Simulation summary

Q: What does B2GP-PLYP-D3(BJ)//ωB97X-D3(BJ) give for the gas-phase dissociative electron attachment e⁻ + Mn(MeCp)(CO)2 → Mn(MeCp)(CO)⁻ + CO (remark: not checked against measurements; a ground state's spin is unsure; spin-contaminated)?
A: The thermochemical threshold at 0 K is 1.27 eV.

Task: estimate the HSE06 on r²SCAN geometries result for a Ga atom (bonded to 5 O; 2.81 Å from the defect) at interstitial H (charge -1; as a hydroxyl; nearest metals Zn at 2.5 Å, Ga at 2.5 Å, Ga at 2.6 Å, Ga at 2.8 Å and Ga at 3.2 Å) in amorphous InGaZnO_x (In/Ga/Zn molar ratio 2/3/1) (remark: such values missed their lab check; a learned potential made the glass; metals trap two of the electrons, and in HSE06 such forms are almost never as stable as charge +1).
Answer: nuclear quadrupole coupling constant C_Q of ⁷¹Ga -12.7 MHz

Q: What does scalar-relativistic r²SCAN give for the Sc–Fe pair (neutral atoms, isolated) (lowest-lying electronic state obtained)?
A: The energy of the next electron configuration found above the lowest at 0.25 Å separation is 0.16 eV, the energy of the next electron configuration found above the lowest at 0.3 Å separation is 0.90 eV, the energy of the next electron configuration found above the lowest at 0.35 Å separation is 0.25 eV, the energy of the next electron configuration found above the lowest at 0.4 Å separation is 0.37 eV, the energy of the next electron configuration found above the lowest at 0.5 Å separation is 0.29 eV and the energy of the next electron configuration found above the lowest at 1.5 Å separation is 0.33 eV.

Q: What does r2SCAN give for an O atom (bonded to 3 In; 3.21 Å from the defect) at an O vacancy (charge +2; the missing O was bonded to 4 In; nearest metals In at 2.1 Å, In at 2.2 Å, In at 2.9 Å, In at 3.0 Å and In at 3.9 Å) in In2O3 (amorphous) (remark: such values missed their lab check; a learned potential made the glass)?
A: The C_Q(¹⁷O) is 5.56 MHz and the quadrupole asymmetry parameter η is 0.40.

Q: What does r2SCAN give for an O vacancy near the interface of amorphous Al2O3 on amorphous InGa3Zn2O8 (5.0 Å into the amorphous InGa3Zn2O8 from interface 1, at a site bonded to 2 Ga + 2 Zn) (remark: one site in one model; includes a wider rearrangement of the stack; not converged with the cell's size; a lower structure may be missing; the same calculation in HSE06 missed its lab check)?
A: The disproportionation energy U_eff for 2 D^q → D^(q+1) + D^(q−1), q = +1 is -0.77 eV.

Task: estimate the r²SCAN on HSE06 geometries result for interstitial O in MgO (Fm-3m) (charge +1, spin 1/2, about C2h symmetry, nucleus: O with 1 O at 1.32 Å and 3 Mg at 1.95 to 2.12 Å, part of the defect and with the most spin, mean of 2 alike).
Answer: net unpaired spin inside the atomic Voronoi polyhedron 0.322 electrons

Q: What does r²SCAN+rVV10 give for a surface Si atom (bonded to 3 Si, and to As of the adsorbate; 0.2 Å below the adsorbate-free surface's top heavy atom) beside reacted AsH3 (split into AsH2 (on Si) and H (on Si)) on bare (100)-oriented silicon surface with asymmetric dimers in a primitive (2×2) pattern (surface coverage 0.85 nm⁻²) (remark: other products may be lower)?
A: The min. Si-Si bond distance is 2.35 Å, the Si-Si bond length (max) is 2.45 Å and the surface–adsorbate Si–As bond length is 2.38 Å.

Task: estimate the DD-RSH-CAM result for a carbon substitutional on gallium in zinc-blende GaP (F-43m) (remark: this method missed its lab check).
Answer: maximum stable charge state 1 e

Q: What does r2SCAN give for Sb substituting for Si at the coincidence interface of Si-terminated CoSi2(111) with Si-terminated 3C-SiC(111) (one solute atom per 1.10 nm², matched at 9:13 surface cells, rotated by 13.9°, SiC strained by 1.5% and 1.5%) (remark: this method missed its lab check; an idealized interface, with no sites tried inside the SiC; includes a transfer of charge that parted faces wouldn't have)?
A: The Rice-Wang strengthening energy per solute atom (positive = strengthening, negative = embrittling), solute remaining on the SiC surface is -1.88 eV and the change in work of separation per unit area, solute on the SiC fracture surface is -0.27 J m⁻².

Task: estimate the ωB97M-V//PBE0-D3(BJ) result for the gas-phase reaction ZrCp(NH2)3 → ZrCp(NH2)2 + NH2 (remark: not checked against measurements).
Answer: bond dissociation energy at 298 K (as an enthalpy) 395.4 kJ/mol, reaction Gibbs energy, ΔrG, at T = 298 K and p = 1 bar 344 kJ/mol, reaction Gibbs energy, ΔrG, at T = 500 K and p = 1 bar 310 kJ/mol and reaction Gibbs energy, ΔrG, at T = 700 K and p = 1 bar 278 kJ/mol

Task: estimate the ωB97M-V//PBE0-D3(BJ) result for the gas-phase reaction GaH2(iPr) → GaH + C3H8 (remark: not checked against measurements).
Answer: 298 K reaction enthalpy 30.7 kJ/mol, reaction Gibbs energy, ΔrG, at T = 298 K and p = 1 bar -6 kJ/mol, reaction Gibbs energy, ΔrG, at T = 500 K and p = 1 bar -32 kJ/mol and reaction Gibbs energy, ΔrG, at T = 700 K and p = 1 bar -57 kJ/mol

Q: What does PBEsol on r²SCAN geometries give for Zn on Ir's site at the coherent twin boundary on (111) in Ir (Fm-3m) (remark: not checked against measurements)?
A: The segregation energy at the site closest to the fault plane (negative = bound) is -0.176 eV.